compound & system & functional & length of the shortest adsorbate-to-surface O-Cu bond [Å] \\
\hline
OH adsorbed on Cu(100), with half a layer of Cl in fourfold hollows (c(2×2)) & coverage 0.99 per nm², intact & RPBE & 2.11 \\